individual Pd atom on an uncovered TiN(100) substrate / transition-state theory on rev-vdW-DF2 with r2SCAN+rVV10's prefactor (remark: the same calculation in r2SCAN+rVV10 missed its lab check on barriers; the program warned about an electronic state) / surface-diffusion hop rate per path, lowest-barrier direction, 25 °C: 8e+07 s⁻¹ / surface-diffusion hop rate per path, lowest-barrier direction, 100 °C: 4.7e+08 s⁻¹ / surface-diffusion hop rate per path, lowest-barrier direction, 250 °C: 3.6e+09 s⁻¹ / surface-diffusion hop rate per path, lowest-barrier direction, 400 °C: 1.1e+10 s⁻¹